First-principles data

Crystal; Symmetry; System; Functional; Remark; Change in formation energy at a hydrostatic volume change of -1.5% (charge -4, Fermi level at the valence band top) [meV]; Change in formation energy at a hydrostatic volume change of +1.5% (charge -4, Fermi level at the valence band top) [meV]; Change in formation energy at -2% biaxial strain in the (001) plane (charge -4, Fermi level at the valence band top) [meV]; Change in formation energy at +2% biaxial strain in the (001) plane (charge -4, Fermi level at the valence band top) [meV]; Change in formation energy at -1% strain under uniaxial stress along [100] in the most favourable orientation (charge -4, Fermi level at the valence band top) [meV]; Change in formation energy at +1% strain under uniaxial stress along [100] in the most favourable orientation (charge -4, Fermi level at the valence band top) [meV]
HfSiO4; #141; v(Si), in its lowest form at each charge; hybrid DFT (HSE06); "a doubtful state; not checked against measurements"; 140; -179; -40; -162; -7; -42